Crystal & System & Theory & Remark & Surface excess stress parallel to the cell edge of length 4.90 Å (positive values indicate tension) [N/m] & Surface stress component perpendicular to the 4.90 Å axis (positive in tension) [N/m] & Magnitude of the surface shear stress along the 4.90 Å cell edge [N/m] \\
\hline
freestanding (011)-oriented nonpolar Pbcn HfO$_2$ thin film with a thickness of 3 cation layers & indexed on a 4.9 × 5.7 × 5.2 Å cell, bare & r2SCAN+rVV10 & not checked against measurements; it may have no barrier to the lower form; only metastable & 0.10 & 0.05 & 0.39 \\